* Ga₃Te₂S, atomically thin sheet: revPBE ionization potential (IP) 5.14 eV
* Ga2AlInO6 in R3: PBEsol conduction-band effective mass 0.25 m0
* (101̄1) rhombohedral Al-Ni compound Al₃Ni₂ surface in R3̄m, slab thickness = 7.1 Å: PBEsol vacuum work function 4.43 eV
* monoclinic ordered W₀.₅Mo₀.₅SSe in Pm, Mo-site Re (site 2 of 2), doped with 12.5% rhenium: r2SCAN+D3(BJ) lattice parameter a 5.595 Å, unit-cell edge length b 3.233 Å, unit-cell parameter c 12.71 Å, average distance from the dopant site to its 6 nearest neighbors 2.441 Å, relative change in volume per atom -0.300 %
* monoclinic ordered Hf₀.₂₅Zr₀.₂₅Ti₀.₅Si₂ in Cm, Si-site As (site 5 of 6), on 1 of 16 sublattice sites: PBE energy of substitution 0.66 eV
* WCr2Si6 in C222: HSE03 calculated VBM–CBM gap 0.99 eV
* (111) cubic Sr-Bi compound SrBi₃ surface in Pm3̄m, slab thickness = 11.5 Å: vdW-DF-cx vacuum work function 3.63 eV
* (110) cubic aluminum nitride surface in F4̄3m, slab thickness = 12.4 Å: PBEsol ionization potential (IP) 5.72 eV [measured: AlN (P63mc): ionisation energy = 9.5 eV (air-exposed epitaxial film, unchanged after sputter and anneal, synchrotron ARUPS)]